Simulation summary

## Al1 Ga1 In2 N4 (Pm, #6)
PBE results
density ρ: 5.909 g/cc
⟨dNN⟩: 1.991 Å
lattice constant a: 5.469 Å
cell length b: 3.350 Å
c-axis length: 5.865 Å
β angle of the conventional unit cell: 90.07 °